Simulation summary

Formula; Symmetry; Case; Functional; Remark; Result
β-Ga2O3; C2/m; Ti on Ga's site next to a vacancy of O, on the Ga site with 6 O neighbours at a mean 2.00 Å and the O site with 4 Ga neighbours at a mean 2.01 Å, net spin 0 μB at charge +3 and 1 μB at charge +2; DD-r2SCAN; "one charge is never the lowest (negative U); the pair isn't bound at some charges; such values missed their lab check"; "relaxation energy (charge +3, from the geometry of charge +2) 1.14 eV; Huang Rhys factor (charge +3, from the geometry of charge +2) 20; effective phonon energy (charge +3, along the +3/+2 configuration coordinate) 51 meV; relaxation energy (charge +2, from the geometry of charge +3) 1.18 eV; Huang Rhys factor (charge +2, from the geometry of charge +3) 21; effective phonon energy (charge +2, along the +3/+2 configuration coordinate) 50 meV"
α-Al2O3; R-3c; W_i, net spin 2 μB at charge +2 and 1 μB at charge +1; HSE06 hybrid DFT; such values missed their lab check; "relaxation energy (charge +2, from the geometry of charge +1) 1.11 eV; Huang Rhys factor (charge +2, from the geometry of charge +1) 13; effective phonon energy (charge +2, along the +2/+1 configuration coordinate) 77 meV; relaxation energy (charge +1, from the geometry of charge +2) 1.10 eV; Huang Rhys factor (charge +1, from the geometry of charge +2) 13; effective phonon energy (charge +1, along the +2/+1 configuration coordinate) 76 meV"
4H-SiC; P6_3mc; (C_Si + V_Si) complex, on the hexagonal site of Si and the quasi-cubic site of Si, net spin 0 μB at charge 0 and 1 μB at charge -1, in a metastable form at charge -1; r2SCAN meta-GGA; "the spin is unsure; may be a broken-symmetry spin state; such values missed their lab check"; "relaxation energy (charge 0, from the geometry of charge -1) 0.27 eV; Huang Rhys factor (charge 0, from the geometry of charge -1) 4.1; effective phonon energy (charge 0, along the 0/-1 configuration coordinate) 55 meV; relaxation energy (charge -1, from the geometry of charge 0) 0.26 eV; Huang Rhys factor (charge -1, from the geometry of charge 0) 4.0; effective phonon energy (charge -1, along the 0/-1 configuration coordinate) 54 meV"
alpha-quartz SiO2; P3_221; (S_O + Zr_Si) complex, net spin 0 μB at charge +2 and 1 μB at charge +1, in a metastable form at charge +1; HISS; "it has rearranged away from the named sites; a lower electronic state was found; such values missed their lab check"; "relaxation energy (charge +2, from the geometry of charge +1) 3.19 eV; relaxation energy (charge +1, from the geometry of charge +2) 3.90 eV"
HfO2; Pca2_1; In_Hf, net spin 1 μB at charge -2 and 0 μB at charge -3; DD-r2SCAN; "one charge is never the lowest (negative U); the same atoms are lower as another defect; such values missed their lab check"; "relaxation energy (charge -2, from the geometry of charge -3) 1.53 eV; Huang Rhys factor (charge -2, from the geometry of charge -3) 75; effective phonon energy (charge -2, along the -2/-3 configuration coordinate) 17 meV; relaxation energy (charge -3, from the geometry of charge -2) 1.41 eV; Huang Rhys factor (charge -3, from the geometry of charge -2) 52; effective phonon energy (charge -3, along the -2/-3 configuration coordinate) 23 meV"